Calculated properties

1. wurtzite gallium(III) nitride, cadmium-silicon pair (Cd$_{\mathrm{Ga}}$–Si$_{\mathrm{Ga}}$), charge +1, spin 1/2, about C1 symmetry, nucleus: Ga with 4 N at 1.93 to 1.97 Å, 5.16 Å from the atom with the most spin: DFT-HSE06 (remark: the isotropic part lacks core polarization) ⁶⁹Ga principal hyperfine coupling constant (smallest in magnitude) -13.1 MHz, ⁶⁹Ga principal hyperfine coupling constant (second largest in magnitude) -20.5 MHz, ⁶⁹Ga principal hyperfine coupling constant (largest in magnitude) -20.7 MHz
2. bare (111)-oriented gold surface, ordered monolayer of the alkyne C8H6 (R-C≡CH → RCC* + ½ H2, R = phenyl), 3.43 molecules per nm², 1 per cell: rev-vdW-DF2 (remark: this kind of calculation missed its lab check; such tilts were far too large; without the herringbone reconstruction) tilt angle of the tails relative to the surface normal 34 °
3. O_i near the a-HfO$_{2}$/a-SiO$_{2}$ interface, 5.0 Å into the amorphous SiO2 from interface 1, bonded to 1 O + 1 Si at charge 0, bonded to 2 Si at charge -2: DFT-r2SCAN (remark: one site in one model; a metastable level in HSE06; the same calculation in HSE06 missed its lab check) defect level (0/-1) above E$_{V}$ of a-HfO$_{2}$ 2.56 eV, defect level (-1/-2) above E$_{V}$ of a-HfO$_{2}$ 2.73 eV
4. bare (111)-oriented nickel surface, ordered monolayer of the sulfonic acid C8H18O3S (R-SO3H → RSO3* + ½ H2, R = octyl), 4.81 molecules per nm², 1 per cell: rev-vdW-DF2 (remark: not checked against measurements) reaction energy per molecule relative to the uncoated surface and gas-phase molecules (negative = favorable) -1.64 eV, area-normalised energy of reaction between the uncoated substrate and the vapour (negative when exothermic) -7.9 eV/nm², work function of the surface without the monolayer 5.36 eV
5. amorphous InGaO_x (In/Ga = 2/1), O atom (of a hydroxyl; neighbours In at 2.19 Å (which has 6 O), In at 2.34 Å (6 O), In at 2.49 Å (6 O); H at 0.979 Å; 0.98 Å from the defect) at interstitial H (charge +1; as a hydroxyl; nearest metals In at 2.5 Å, In at 2.7 Å, In at 2.7 Å, In at 2.8 Å and In at 2.9 Å), 1 eV broadening, energy scale calibrated to ZnO's measured peak: r2SCAN with half a core hole (remark: not checked against measurements; a learned potential made the glass) O K-edge absorption cross section at the 1st of 3 peaks 0.81 Mb, O K-edge XANES peak height (absolute cross section, 2nd of 3 peaks) 1.18 Mb, oxygen K-edge X-ray absorption cross section at peak 3 of 3 0.45 Mb
6. W adatom on the Si-terminated (112) surface of C11b WSi$_{2}$, top atoms shifted to the lowest form found in the cut's own cell: PBEsol + transition-state theory with r2SCAN vibrations (remark: the same calculation in r2SCAN missed its lab check on pure metals' adatoms; its lowest form is W on Si's site plus Si adatom; a lower path may exist; may depend on the cell's size; this form of the face wouldn't be stable in equilibrium; may not be converged with the cell's size) log10 of the surface-layer thickness–diffusivity product for mass transport (δD, cm^3 s^-1), 100 °C, across [11-1], at exact stoichiometry -58.3, log10 of the surface-layer thickness–diffusivity product for mass transport (δD, cm^3 s^-1), 300 °C, across [11-1], at exact stoichiometry -40.6, log10 of the surface-layer thickness–diffusivity product for mass transport (δD, cm^3 s^-1), 400 °C, across [11-1], at exact stoichiometry -35.7
7. substitutional germanium on an tantalum site in a-Ni$_{50}$Ta$_{50}$, mean over sites: RPBE on r2SCAN geometries (remark: not checked against measurements; a learned potential made the glass; only 2 sites gave a value) formation energy of the substitutional atom, bulk Ge and Ta references -0.48 eV
8. polar Pca2₁ ZrO$_{2}$ with cation-site Y and anion-site H fractions of 6.25% and 3.12% respectively, stress-free, one quasi-random Zr30Y2O62H2 cell, uniform polarization reversal with oxygen crossing the cation planes, through Pbcm: HSE06 on r2SCAN+rVV10 geometries (remark: not checked against measurements) ΔE$_{sw}$ (switching barrier) 157.7 meV per formula unit
9. the transition state in the aqueous cleavage of the Si-O bond of Si(OSiH3)(CH3)2-OSiH3 (a cluster model of a low-k organosilicate) by two HF, 3 further explicit waters, etchant at 1 mol/L, its parts already together, direct path with no adduct; at this point: Si-F forms, Si-O breaks and 5 H transfers: ωB97M-V/SMD//B3LYP-D4 Si-O Wiberg bond order (bond to the leaving group) 0.43, net atomic charge of the silicon centre from intrinsic atomic orbitals 1.68 e, intrinsic atomic orbital (IAO) charge of the departing oxygen -0.94 e, WBI(Si–F, forming) 0.36
10. fluorinated bixbyite Y2O3(111), with 3.1 bridging F per nm², surface Y atom (bonded to 5 O, and to Cl of the adsorbate; 1.5 Å below the adsorbate-free surface's top heavy atom) beside reacted SiMe3Cl (split into C3H9Si (on O) and Cl (on Y)), coverage 0.52 per nm²: r2SCAN on r2SCAN+rVV10 geometries (remark: other products may be lower) Y Bader charge (ground state) 2.19 e, atoms-in-molecules (AIM) charge on Y with the core vacancy present and its charge counted 2.49 e
11. Ru(0001) with no preadsorbed species, band of the umbrella of CH3 bonded to three Ru (one mode per cell) at the reacting site after the step GaMe3 → GaMe2* + Me*, 1.0 nm² cell: rev-vdW-DF2 (remark: such values missed their lab check in r2SCAN+rVV10; the product may have lower forms) harmonic frequency 1158 1/cm
12. In-Ga-Zn oxide (amorphous, 2:1:3 metal atomic ratio), O atom (bonded to 1 In and 2 Zn; 3.08 Å from the defect) at an O vacancy with one H 3.7 Å away (charge +1; as H on metal; the missing O was bonded to 3 In and 2 Zn; the metals nearest to the vacant site are Zn at 2.2 Å, In at 2.2 Å, In at 2.3 Å, In at 2.5 Å and Zn at 2.5 Å): LAK on r2SCAN geometries (remark: such values missed their lab check; a learned potential made the glass) C_Q (e²qQ/h) of ¹⁷O 2.99 MHz